We ran hybrid DFT (HSE06) on Ta6PdRhPt4 (#139) and found that its calculated bandgap is 0.00 eV.